DFT results

SrCuP (P63/mmc) / HSEsol (remark: doubtful) / calculated direct band gap 1.166 eV
Ba₂Ir₂Zn (No. 71) / DFT (PBEsol) / E_form -0.17 eV atom⁻¹
LaSc₂InN (No. 123) / AM05 / E_form -1.03 eV atom⁻¹
TeO₃ (No. 167), +1.6% biaxial strain in the (10-10) plane / r2SCAN meta-GGA (remark: without LO-TO splitting) / ω_max(Γ) 828 cm-1
TiSn₃C₄ (No. 160) / revTPSS (remark: doubtful: it includes the strain energy of another functional's geometry) / E_form 0.49 eV atom⁻¹
TaN (No. 194) / optB88-vdW / calculated band gap 0.00 eV; vs experiment: TaN (ε, hexagonal B35): band gap = 0 eV (a metal, no gap)
Na₃LiH₄Se₄ (No. 1) / r2SCAN meta-GGA (remark: doubtful) / hole effective mass (harmonic mean over directions) 1.181 m0
AcScWO₆ (No. 149) / DFT (PBEsol) / Θ_D (elastic) 365.9 K